Computed values

Formula	Symmetry	Case	Method	Remark	Result
barium nickel vanadate	R3̄, No. 148	at T = 300 K	r2SCAN+U	-	50% thermal conductivity accumulation frequency 57 cm-1; 90% thermal conductivity accumulation frequency 215 cm-1
SrCuSeF	P4/nmm, No. 129	electrons	r2SCAN + spin-orbit coupling	-	S at carrier concentration 1e+18 cm⁻³ and T = 300 K -336 μV K⁻¹; S at carrier concentration 1e+19 cm⁻³ and T = 300 K -154 μV K⁻¹; S at carrier concentration 1e+20 cm⁻³ and T = 300 K -44 μV K⁻¹
CaZnSn	P6₃mc, No. 186	electrons	r2SCAN + spin-orbit coupling	The undoped crystal's own electrons and holes change the coefficient by 10 μV/K or more up to 10²⁰ per cm³ at 300 K, up to 10²¹ at 600 K and up to 10²¹ at 900 K, and the second set's often at heavier doping and lower temperature too. Those values hang on the overlap, and on giving electrons and holes the same relaxation time. r2SCAN can close a real gap	S at carrier concentration 1e+18 cm⁻³ and T = 900 K -37 μV K⁻¹; S at carrier concentration 1e+19 cm⁻³ and T = 900 K -38 μV K⁻¹; S at carrier concentration 1e+20 cm⁻³ and T = 900 K -44 μV K⁻¹; S at carrier concentration 1e+21 cm⁻³ and T = 900 K -61 μV K⁻¹
KFeCl₃	Pnma, No. 62	-	r2SCAN+U	-	phonon free energy at 50 K 27 meV/atom; phonon free energy at 100 K 23 meV/atom; phonon free energy at 200 K 2 meV/atom; phonon free energy at 298 K -31 meV/atom; phonon free energy at 600 K -173 meV/atom; phonon free energy at 1000 K -422 meV/atom
HgGa₄Sb₄Te	R3m, No. 160	at T = 300 K	r2SCAN+rVV10	-	median group speed of heat-carrying modes in the direction of poorest heat conduction 1.2 km/s; median lifetime of heat-carrying phonons along the direction of lowest thermal conductivity 16 ps
mercury hydroxyfluoride	P2₁2₁2₁, No. 19	-	r²SCAN	-	powder d_eff 0.63 pm/V; maximum SHG coefficient d for parallel pump and harmonic polarizations 0.86 pm/V; Miller's delta 0.044 pm/V
half-Heusler LiMgBi	F4̄3m, No. 216	-	r2SCAN+rVV10 and r2SCAN	-	Raman shift Δν̃ of the most intense peak 267 cm-1; area fraction of the most intense Raman line in per cent 98; Raman efficiency dS/dΩ of the most intense line 2200 ×10⁻⁹ per cm per sr; differential Raman cross section per unit volume summed over all lines 2200 ×10⁻⁹ per cm per sr; average high-frequency dielectric constant ε∞ 9.75
Cd₄ZnS₅	R3m, No. 160	-	r²SCAN	signs depend on the cell's orientation	piezoelectric strain constant d15 -8.1 pC/N; piezoelectric strain constant d22 -2.6 pC/N; piezoelectric strain constant d31 -2.8 pC/N; piezoelectric strain constant d33 5.1 pC/N
Ca₄SnS₅	I4, No. 79	-	r2SCAN + spin-orbit coupling	-	ni at 900 K 5.4e+15 per cm³
La₂ZnSe₄	Fd3̄m, No. 227	-	r2SCAN+rVV10	-	phonon free energy at 50 K 21 meV/atom; phonon free energy at 100 K 14 meV/atom; phonon free energy at 200 K -12 meV/atom; phonon free energy at 298 K -51 meV/atom; phonon free energy at 600 K -212 meV/atom; phonon free energy at 1000 K -486 meV/atom
ThHTeI	R3m, No. 160	-	r2SCAN+rVV10	-	1D u_rms(Th) at 298 K 0.089 Å; 1D u_rms(H) at 298 K 0.158 Å; 1D u_rms(Te) at 298 K 0.101 Å; 1D u_rms(I) at 298 K 0.110 Å
V2WO8	Cm	-	r²SCAN	-	percent change in lattice parameter a per 1% change in volume -0.01; relative change in lattice constant b (%) for a volume expansion of 1% 0.02; percentage lattice strain Δc/c at 1% volume dilatation 0.99